1. bare Cu(100) vs. methylated amorphous SiO2 standing in for SiOCH, σ(Si-CH3) = 2.8 nm⁻², σ(OH) = 1.4 nm⁻², initial uptake of bis(ethylcyclopentadienyl)ruthenium with no inhibitor, precursor pressure of 10 Pa: transition-state theory on r2SCAN+rVV10 (no better than guessing on published processes) (remark: this method missed its lab check on sticking probabilities; first steps on ideal surfaces, not a film's selectivity; one patch of a glass that a learned potential made; the limits are for a further step that takes 1 s or no time; the slab may have a lower form; this approach missed its lab check on selectivity; uptake on Cu(100) may be too high; uptake on SiOCH may be too high) minimum log10 ratio of the uptake rate on Cu(100) to that on SiOCH at 150 °C 17.1, upper limit of log10(R_Cu(100)/R_SiOCH) for uptake at 150 °C 22.8